Calculated properties

## clean (0001) surface of ruthenium, tetrakis(dimethylamido)hafnium adsorbed on a full inhibitor layer of methanethiol (bound by MeSH → CH3S* + ½ H2; 6.3 per nm²), less one molecule per cell,, 1.57 nm² cell
rev-vdW-DF2//r2SCAN+rVV10 results
remark: not checked against measurements; the inhibitors move aside, over an unknown barrier
molecular adsorption energy (negative if bound): -0.26 eV

## amorphous Al$_2$O$_3$ surface with an OH density of 7.2 nm⁻², H2 adsorbed on a full inhibitor layer of acetic acid (bound by AcOH + OH* → C2H3O2* + H2O; 5.4 per nm²), 1.11 nm² cell
r2SCAN+rVV10 results
remark: this method missed its lab check on layers' densities and losses; one patch of a glass that a learned potential made; the reference surface relaxed to a lower form; the slab has a lower form
molecular adsorption energy (negative if bound): -0.09 eV

## bare TiN(100), tricarbonyl(2,3-dimethylbutadiene)ruthenium adsorbed on a full inhibitor layer of acetylacetone (enol) (bound by Hacac → C5H7O2* + ½ H2; 3.4 per nm²), less one molecule per cell,, 1.78 nm² cell
optB88-vdW//r2SCAN+rVV10 results
remark: not checked against measurements; its electronic state is in doubt
molecular adsorption energy (negative if bound): -0.60 eV

## amorphous SiO$_2$ dried to 1.4 free OH per nm², with strained Si atoms exposed, HfCl4 adsorbed, 1.45 nm² cell
HSE06-D3(BJ)//r2SCAN+rVV10 results
remark: not checked against measurements; one patch of a glass that a learned potential made; the slab has a lower form
molecular adsorption energy (negative if bound): -1.35 eV

## amorphous HfO$_2$ surface with an OH density of 6.7 nm⁻², RuO4 adsorbed, 1.19 nm² cell
optB88-vdW//r2SCAN+rVV10 results
remark: not checked against measurements; a structure isn't fully relaxed; one patch of a glass that a learned potential made
molecular adsorption energy (negative if bound): -0.85 eV

## amorphous Si$_3$N$_4$ with 4.3 NH$_2$ and 4.3 NH per 100 Å² of surface, Mo(CO)6 adsorbed on a full inhibitor layer of acetic acid (bound by AcOH + NH2* → C2H3O2* + NH3; 4.3 per nm²), less one molecule per cell,, 1.16 nm² cell
ωB97M-V//r2SCAN+rVV10 results
remark: not checked against measurements; one patch of a glass that a learned potential made; the slab has a lower form
molecular adsorption energy (negative if bound): -0.67 eV

## clean (110) surface of tungsten, Mo(CO)6 adsorbed on a full inhibitor layer of butylamine (bound by BuNH2 → C4H10N* + ½ H2; 6.1 per nm²), 1.48 nm² cell
rev-vdW-DF2//r2SCAN+rVV10 results
remark: not checked against measurements
molecular adsorption energy (negative if bound): -0.27 eV

## hydroxylated monoclinic ZrO$_2$ ($\bar{1}$11) surface with a bridging OH density of 4.5 nm⁻², tetrakis(dimethylamido)hafnium adsorbed on a full inhibitor layer of bis(dimethylamino)dimethylsilane (bound by SiMe2(NMe2)2 + H* → SiC4H12N* + C2H7N; 2.3 per nm²), less one molecule per cell,, 1.33 nm² cell
rev-vdW-DF2//r2SCAN+rVV10 results
remark: not checked against measurements
molecular adsorption energy (negative if bound): -1.46 eV

## clean (111) surface of copper, bis(ethylcyclopentadienyl)ruthenium adsorbed on a full inhibitor layer of hexanethiol (bound by HexSH → C6H13S* + ½ H2; 6.1 per nm²), 1.48 nm² cell
r2SCAN+rVV10 results
remark: not checked against measurements
molecular adsorption energy (negative if bound): -0.46 eV

## Si(110):H with one Si–H bond per top-layer atom, SiH3Cl adsorbed, 1.25 nm² cell
rev-vdW-DF2//r2SCAN+rVV10 results
remark: not checked against measurements
molecular adsorption energy (negative if bound): -0.22 eV

## clean (110) surface of molybdenum, bis(ethylbenzene)molybdenum adsorbed on a full inhibitor layer of 3-hexyne (bound by hexyne → C6H9* + ½ H2; 3.3 per nm²), less one molecule per cell,, 1.54 nm² cell
rev-vdW-DF2//r2SCAN+rVV10 results
remark: not checked against measurements; a structure isn't fully relaxed
molecular adsorption energy (negative if bound): -0.75 eV